Simulation summary

formula & symmetry & case & functional & remark & surface energy γ [J m⁻²] \\
\hline
ZrTiFe2 & P4/mmm & (110) surface, 4.3 Å film & DFT (r2SCAN) & doubtful & 1.78 \\
CoPt2Ni3 & Cm & (010) surface, 6.6 Å film & EAM (force field) & - & 2.55 \\
CaRuAsF (100) surface & P4/nmm & 6.0-Å-thick slab & DFT (r2SCAN) & - & 1.36 \\
Rb$_2$NaHgF$_6$ (100) surface & I4/m & 9.2-Å-thick slab & DFT (r2SCAN) & - & 0.39 \\
Ca4Ag2Ga & R-3m & (10-11) surface, 4.4 Å film & r²SCAN+D3(BJ) & - & 0.81 \\
HfCu$_2$ (10$\bar{1}$1) surface & P6/mmm & 11.2-Å-thick slab & r²SCAN+SOC & doubtful: it includes the strain energy of another functional's geometry & 1.81 \\
CaSn4Se6 & Cmm2 & (010) surface, 8.8 Å film & PBEsol+D3 & doubtful: it includes the strain energy of another functional's geometry & 0.48 \\
MnPt$_2$Ni$_9$ (0001) surface & P$\bar{3}$m1 & 6.2-Å-thick slab & DFT (r2SCAN) & doubtful: it includes the strain energy of another functional's geometry & 1.72 \\
Ga$_2$Al$_2$NP$_3$ (010) surface & Cm & 5.5-Å-thick slab & r²SCAN+SOC & - & 0.96 \\
Fe$_4$Co$_3$PtNi$_2$ (110) surface & P4mm & 4.0-Å-thick slab & DFT (PBEsol) & - & 2.32 \\
YHOSe (100) surface & P2$_1$/m & 10.3-Å-thick slab & hybrid DFT (HSE06) & - & 0.47 \\
LiNbOsSn (110) surface & F$\bar{4}$3m & 6.7-Å-thick slab & DFT (PBEsol) & - & 2.14 \\
CaLaZn & I4mm & (100) surface, 9.0 Å film & r²SCAN+SOC & doubtful: it includes the strain energy of another functional's geometry & 0.92 \\
TaAu5 & P-62m & (10-10) surface, 8.5 Å film & EAM (force field) & - & 0.97 \\
La$_2$AsTe (11$\bar{2}$0) surface & R$\bar{3}$m & 11.0-Å-thick slab & DFT (PBEsol) & - & 1.02 \\
AgCu8 & R-3 & (0001) surface, 6.3 Å film & DFT (r2SCAN) & - & 1.60 \\
KAu$_3$Sn$_3$ (010) surface & Pmmn & 11.5-Å-thick slab & DFT (r2SCAN) & - & 0.56 \\
NbCu2Zn3 & P4/mmm & (110) surface, 8.0 Å film & MACE-MPA-0 (machine-learned potential) & - & 1.37 \\
VO & P4/nmm & (100) surface, 7.0 Å film & r²SCAN+D3(BJ) & - & 1.75 \\
LaC$_8$ (10$\bar{1}$1) surface & P6/mmm & 9.5-Å-thick slab & DFT (r2SCAN) & - & 1.56 \\
VAu (010) surface & P2$_1$/m & 4.1-Å-thick slab & DFT (r2SCAN) & - & 1.61 \\
ordered Sc$_{0.4}$In$_{0.4}$Ga$_{0.2}$N (010) surface & Immm & 4.6-Å-thick slab & optB88-vdW & doubtful: it includes the strain energy of another functional's geometry & 1.00 \\
FeCo$_4$Pt (10$\bar{1}$0) surface & P6/mmm & 13.8-Å-thick slab & BEEF-vdW & doubtful: it includes the strain energy of another functional's geometry & 2.17 \\
Ir$_6$Zn$_5$Ge (010) surface & Cmmm & 19.1-Å-thick slab & r²SCAN+SOC & doubtful: it includes the strain energy of another functional's geometry & 1.95 \\
Na2CdSiSe4 & I-4 & (100) surface, 16.7 Å film & DFT (r2SCAN) & doubtful: it includes the strain energy of another functional's geometry & 0.28 \\
ordered Cd$_{0.6}$Hg$_{0.4}$Te (100) surface & Imm2 & 4.6-Å-thick slab & r²SCAN+D3(BJ) & doubtful: it includes the strain energy of another functional's geometry & 0.28 \\
Sc$_3$SiSe$_2$ (010) surface & C2/c & 5.7-Å-thick slab & r²SCAN+SOC & doubtful: it includes the strain energy of another functional's geometry & 1.59 \\
Au$_3$Bi$_5$Sb (10$\bar{1}$0) surface & P31m & 17.6-Å-thick slab & PET-OMat-S (machine-learned potential) & - & 0.39 \\
TaNbO$_5$ (010) surface & P2$_1$/m & 3.8-Å-thick slab & DFT (r2SCAN) & - & 0.67 \\
Cu$_2$O (100) surface & Cmcm & 7.4-Å-thick slab & DFT (PBEsol) & - & 0.35 \\
CrFeSb4 & P2/m & (110) surface, 5.5 Å film & PBEsol+SOC & doubtful: it includes the strain energy of another functional's geometry & 0.57 \\
Ru5Rh & R32 & (10-10) surface, 8.1 Å film & vdW-DF-C09 & doubtful: it includes the strain energy of another functional's geometry & 4.04 \\